* substitutional C on the Ga site near the interface of Al2O3 on GaN(0001), at a depth of 3.3 Å in GaN, measured from interface 1 between its Ga face (0001) and Al2O3: DFT-r2SCAN (remark: one site in one model; one charge is only metastable; includes a wider rearrangement of the stack; involves a charge at which the stack's own anions bond to each other; an unsure charge correction; the same calculation in HSE06 missed its lab check) ε(+5/+4) − E_VBM, GaN -0.75 eV
* monoclinic hafnium dioxide (No. 14), (Zr_Hf–Zr_Hf) defect complex, charge -1, spin 1/2, about C1 symmetry, nucleus: Zr with 7 O at 2.09 to 2.30 Å, part of the defect and with the most spin: DD-PBE0 on HSE06 geometries (remark: hardly checked against measurements for such a metal; much of the isotropic part may be the PAW potential's error; the isotropic part is numerically unsure by about 3 MHz; the orbital term is left out, and may be large; the isotropic part lacks core polarization) ⁹¹Zr isotropic hyperfine coupling constant 61.3 MHz
* zinc blende ZnSe (No. 216), point defect Cu_Zn, minimum-energy configuration at every charge state: DD-r2SCAN (remark: not checked against measurements) lowest principal elastic dipole moment at charge 0 (positive sign: defect expands the lattice) -3.5 eV, median of the three elastic dipole tensor eigenvalues for the defect with charge 0 (positive when the crystal tends to expand) -0.3 eV, largest eigenvalue of the defect force-dipole tensor at charge 0 (positive when the defect expands the lattice) -0.3 eV
* Cl-covered Ge(110), neutral Sn atom on Ge's site, 1.36 nm² cell: rev-vdW-DF2//r2SCAN+rVV10 (remark: r2SCAN+rVV10 missed its lab check; includes the strain of a crowded layer) E_seg(6→surface), negative = favourable -0.18 eV, segregation energy from the sixth atomic layer to the second atomic layer, negative if favourable -0.11 eV, segregation energy from the sixth atomic layer to the third atomic layer, negative if favourable -0.07 eV, E_seg(6→4), negative = favourable -0.03 eV
* AlH3(N(CH3)3) adsorbed on Al-terminated Al3Ta(110) precovered with 17.2 Al per nm², simulation cell of 1.4 nm² in the surface plane: rev-vdW-DF2 nearest-neighbour distance from adsorbate Al to surface Al 2.74 angstrom, minimum adsorbate–surface H–Al distance 1.74 angstrom, aluminum–nitrogen bond length in the adsorbate 2.09 angstrom, max. C-N bond length (adsorbate) 1.49 angstrom, max. Al-H bond length (adsorbate) 1.79 angstrom
* elementary reaction MoI4(ads) + SiI3(ads) → MoI3(ads) + SiI4(ads) on Mo/Si-terminated tetr-MoSi2(110): harmonic transition-state theory on rev-vdW-DF2 (remark: this method missed its lab check on barriers; close to its periodic image, so may depend on the cell's size; no saddle was found on the path) common logarithm of the rate constant of the forward reaction in s⁻¹ per site, at 200 °C and unit coverages 0.9, common logarithm of the rate constant of the forward reaction in s⁻¹ per site, at 300 °C and unit coverages 3.2, common logarithm of the rate constant of the forward reaction in s⁻¹ per site, at 400 °C and unit coverages 4.7, 300 °C reverse rate constant per site at unit coverages, log10(k/s⁻¹) 13.1
* alpha-Al2O3 (R-3c), F on O's site next to Zn on Al's site, in its lowest form at each charge: DFT-HSE06 (remark: its two charges lie on unlike sites or axes; not checked against measurements) defect level E(0/-2) − Ev, hydrostatic strain with ΔV/V₀ = -1.5% 7.600 eV, defect level E(0/-2) − Ev, hydrostatic strain with ΔV/V₀ = +1.5% 7.456 eV, defect level E(0/-2) − Ev, (001) biaxial strain of -2% 7.594 eV, defect level E(0/-2) − Ev, (001) biaxial strain of +2% 7.162 eV, CTL (0/-2) from the valence band edge at -1% strain, [100] uniaxial loading, most favourable orientation 7.539 eV, CTL (0/-2) from the valence band edge at +1% strain, [100] uniaxial loading, most favourable orientation 7.452 eV
* polar orthorhombic (Pca21) Hf0.5Zr0.5O2 with Mg on 3.12% of the cation sites and Ta on 6.25% of the cation sites, zero stress, single Zr15Hf14Ta2MgO64 SQS, single domain, axis 1 ∥ long axis, axis 3 ∥ P (fluorite reference): DFT-HSE06 (remark: not checked against measurements) piezoelectric strain coefficient d33 -1.7 pm/V, piezoelectric strain coefficient d31 -5.1 pm/V, piezoelectric strain coefficient d32 -1.9 pm/V, piezoelectric strain coefficient d15 -4.2 pm/V, piezoelectric strain coefficient d24 6.5 pm/V, d33,f piezo coefficient of a clamped thin film (c-axis direction) -3.48 pm/V
* fluorinated monoclinic HfO2(-111), with 18.3 F per nm², reaction Hf* + 4 F* + pyridine(g) → Hf vacancy + HfF4(py)(g) (py = pyridine) at a top Hf atom (originally bonded to 6 F; already out on the surface, 6.3 Å from its lattice site), in a rebuilt form of the surface, 1.31 nm² cell: RPBE//r2SCAN+rVV10 (remark: not checked against measurements; the surface has many rebuilt forms, and lower ones may exist; the surface is metastable, as it has a lower form) overall reaction energy, normalized per atom removed 0.21 eV
* amorphous In-Ga-Zn oxide (In:Ga:Zn = 1:3:6), In atom (neighbours O at 2.02, 2.13, 2.14, 2.23 and 2.29 Å; nearest metal Zn at 3.00 Å; 4.92 Å from the defect) at an O vacancy with one H 2.4 Å away (charge 0; as H on metal; the missing O was bonded to 1 Ga and 2 Zn; the metals nearest to the vacant site are Zn at 1.6 Å, Ga at 1.8 Å, Ga at 2.7 Å, Zn at 2.9 Å and Zn at 3.4 Å): LAK on r2SCAN geometries (remark: a learned potential made the glass; this form is never the stable one in HSE06) s-projected atomic spin population (PAW sphere) 0.002 electrons, p component of the local spin magnetization in the PAW sphere 0.002 electrons, d-orbital spin population in the atom's PAW sphere 0.001 electrons
* Si3H8* → SiH3SiHSiH3* + H* over Si-terminated TaSi2(10-12) in the presence of 3.9 N(CH3)2 per nm², simulation cell of 1.53 nm² in the surface plane: RPBE//rev-vdW-DF2 (remark: an adsorbed state may be short-lived; it may split as it lands; the saddle has no imaginary mode on a rigid slab; the layer rearranges into a higher form than its reference, and a lower one may exist; the saddle is mainly another motion than the bond's breaking; the reactant is unbound in this method, so this means little) ETS − EIS, with the adsorbed reactant as initial state 1.87 eV
* gaseous SnHF, name: fluorohydridotin: G0W0@ωB97X-D3(BJ)//ωB97X-D3(BJ) binding energy of occupied level 1 counted down from the HOMO, degenerate levels counted once 9.6 eV
* wurtzite GaN (P63mc), B on Ga's site next to Fe on Ga's site, charge +1, spin 3, about C1 symmetry, nucleus: Ga with 4 N at 1.93 to 1.95 Å, 3.16 Å from the atom with the most spin: PBEsol on HSE06 geometries (remark: a state with opposed spins is lower; not HSE06's ground state; the isotropic part lacks core polarization) isotropic hf interaction constant a of ⁶⁹Ga -4.92 MHz, b(⁶⁹Ga) (axial hf term, A∥ = a + 2b) 1.02 MHz
* amorphous Ga-Zn-O with Ga:Zn = 1:5, mean spectrum of 8 random O atoms, quenched structure 7, no defects, broadening of 1 eV, energy axis shifted so the ZnO peak matches experiment: r2SCAN with half a core hole (remark: not checked against measurements; a learned potential made the glass) O K-edge XAS peak cross-section (1st of 2 peaks) 1.09 Mb, σ_peak (O K-edge, 2nd of 2 peaks) 0.46 Mb
* Pd2Si (P-62m), Na on Si's site, the lowest of the inequivalent sites, rich limits set by the pure elements or spontaneous vacancies, ignoring other compounds: PBEsol on r2SCAN geometries (remark: not checked against measurements) defect formation energy of dissolved Na, Pd-rich chemical potentials, bulk Na reference 0.13 eV, defect formation energy of dissolved Na, Si-rich chemical potentials, bulk Na reference 2.42 eV
* intermediate in the aqueous cleavage of the B-O bond of B(OH)2-OSi(OH)3 (a cluster model of borosilicate glass) by HF2⁻, 4 further explicit waters, etchant at 1 mol/L, associative path; at this point: adduct: ωB97M-V/SMD//B3LYP-D4 Wiberg index of the scissile B–O bond to the leaving group 0.76, intrinsic atomic orbital (IAO) charge on the B center 0.93 e, intrinsic atomic orbital (IAO) charge of the departing oxygen -0.91 e, new-bond B–F Wiberg index 0.68
* beta-Ga2O3 (C2/m), Ca on Ga's site next to In on Ga's site, charge +1, spin 1, on the Ga site with 6 O at a mean 2.00 Å and the Ga site with 6 O at a mean 2.00 Å, about C1 symmetry, nucleus: Ga with 4 O at 1.80 to 1.90 Å, 3.88 Å from the atom with the most spin: PBEsol on HSE06 geometries CQ(⁶⁹Ga) 26.4 MHz, Voronoi spin population of the atom -0.003 electrons
* amorphous In-Ga-Zn oxide (In:Ga:Zn = 5:1:6), In atom (bonded to 6 O; 3.82 Å from the defect) at interstitial H (charge -1; as H on metal; nearest metals Zn at 1.6 Å, Zn at 1.9 Å, In at 2.0 Å, Zn at 2.2 Å and In at 3.4 Å): DFT-r2SCAN (remark: not checked against measurements; a learned potential made the glass; usually not the lowest form at this charge; without the cell's charged background, about 0.2 eV higher per unit of positive charge; with the core hole its sign may differ) initial-state chemical shift of the In 1s binding energy from its mean in the defect-free film -0.20 eV, ΔEB(In 1s, initial state) with respect to the same site in the defect-free cell 0.00 eV
* the gas-phase oxidative addition IrCl(CO)2 + CH3CH2I → Ir(C2H5)ClI(CO)2: transition-state theory with Eckart tunneling on CCSD(T)//ωB97X-D3(BJ) (remark: the same calculation in ωB97M-V missed its lab check on rates; may be far slower at low pressure; backside and radical paths weren't searched; its basis overbinds saddles with such heavy atoms, so the barrier is probably too low) log₁₀[k∞(100 °C)/(cm³ molec⁻¹ s⁻¹)] -15.9, log₁₀[k∞(200 °C)/(cm³ molec⁻¹ s⁻¹)] -15.8, log₁₀[k∞(300 °C)/(cm³ molec⁻¹ s⁻¹)] -15.7, log₁₀[k∞(400 °C)/(cm³ molec⁻¹ s⁻¹)] -15.6
* Si3Ge (P-4m2) with Ti on 6.25% of the Ge sites (7.5×10²⁰ cm⁻³), ordered alloy, periodic array of neutral dopants, at the undoped r2SCAN lattice, no spin-orbit coupling: HSE06 on r2SCAN geometries (remark: this method missed its lab check) computed Δ(EC − EV) on doping for the host-like band edges 0.048 eV
* reaction SiH3CH3* → CH3* + SiH3* on Si-terminated PtSi(011) (axes b < a < c) precovered with 15.8 Si per nm², simulation cell of 1.58 nm² in the surface plane: harmonic transition-state theory on r2SCAN+rVV10//rev-vdW-DF2 (remark: the same calculation in rev-vdW-DF2 missed its lab check on clean surfaces' barriers; the surface itself rearranges; the layer rearranges into a lower form than its reference; the search may have missed a lower arrangement of the layer) 300 °C reverse rate constant per site at unit coverages, log10(k/s⁻¹) -15.0
* vanadium metal (No. 229), B interstitial migration: RPBE + harmonic transition-state theory on rescaled r2SCAN geometries and vibrations (remark: the same calculation in r2SCAN missed its lab check on diffusivities; run without spin, though r2SCAN would give the crystal moments) log₁₀ D (D in m²/s) at 100 °C -13.9, log₁₀ D (D in m²/s) at 400 °C -10.5, log₁₀ D (D in m²/s) at 800 °C -8.8, activation energy for diffusion from the Arrhenius slope at 400 °C 0.58 eV, log₁₀[D₀/(m² s⁻¹)] at 400 °C -6.1
* bare (100) face of MgO, C atom (in a molecule with no bond to the surface; bonded to 3 H and Si; one of 6 alike) of intact adsorbed SiMe3(NHSiMe3), coverage = 0.71/nm2: HSE06 ΔSCF on r2SCAN+rVV10 geometries (remark: not checked against measurements) core-level C 1s binding-energy shift (relative to C bonded to 3 H and Si in gaseous SiMe3(NHSiMe3)) -0.77 eV
* AlN(0001) with 0.75 ML F (three per four top-layer Al atoms), recoil ejection of N from the surface, N recoil perpendicular to and away from the surface, site 2.23 Å below the outermost atom, 4 N–Al surface bonds, cell area 1.00 nm², 0 K: PBEsol on r2SCAN geometries (remark: not checked against measurements) unrelaxed removal energy of neutral N (all atoms fixed) 11.18 eV